r2SCAN + Boltzmann transport with a constant mean free path predicts that orthorhombic Ta5B6 in Cmmm, No. 65 (r2SCAN structure, axes a < c < b) (remark: this method missed its lab check) has a weak-field ordinary Hall coefficient at 295 K with the magnetic field along the a axis of -5.17 ×10⁻¹⁰ m³/C, a weak-field ordinary Hall coefficient at 295 K with the magnetic field along the b axis of -2.72 ×10⁻¹⁰ m³/C, an ordinary Hall resistivity per unit field ρH/B at 295 K for weak B along c (negative for electron-like conduction) of -0.611 ×10⁻¹⁰ m³/C and an orientationally averaged weak-field ordinary Hall coefficient at 295 K of -2.83 ×10⁻¹⁰ m³/C.
PBEsol + Boltzmann transport with electron-phonon scattering gives L12 AgPt3 in Pm-3m, No. 221 (remark: the same calculation in r2SCAN missed its lab check on Hall coefficients for a constant mean free path) an ordinary Hall effect (OHE) coefficient at 295 K (weak field, negative for electrons) of -1.34 ×10⁻¹⁰ m³/C and a lattice-scattering-limited Hall mobility at 295 K of 18 cm²/(V s).
LAK + Boltzmann transport with a constant relaxation time predicts that ScAuSi in P-6m2 (r2SCAN structure) (remark: the same calculation in r2SCAN missed its lab check on Hall coefficients for a constant mean free path; a component's sign depends on the scattering that is assumed) has a weak-field ordinary Hall coefficient at 295 K with the magnetic field along the a axis of 76.9 ×10⁻¹⁰ m³/C, an ordinary Hall resistivity per unit field ρH/B at 295 K for weak B along c (negative for electron-like conduction) of 182 ×10⁻¹⁰ m³/C and an orientationally averaged weak-field ordinary Hall coefficient at 295 K of 112 ×10⁻¹⁰ m³/C.
PBEsol + Boltzmann transport with a constant mean free path predicts that Ni3Sb in Pmmn (r2SCAN structure, axes a < c < b) (remark: the same calculation in r2SCAN missed its lab check) has a weak-field ordinary Hall coefficient at 295 K with the magnetic field along the a axis of 0.704 ×10⁻¹⁰ m³/C, a weak-field ordinary Hall coefficient at 295 K with the magnetic field along the b axis of -0.528 ×10⁻¹⁰ m³/C, an ordinary Hall resistivity per unit field ρH/B at 295 K for weak B along c (negative for electron-like conduction) of 0.142 ×10⁻¹⁰ m³/C and an orientationally averaged weak-field ordinary Hall coefficient at 295 K of 0.106 ×10⁻¹⁰ m³/C.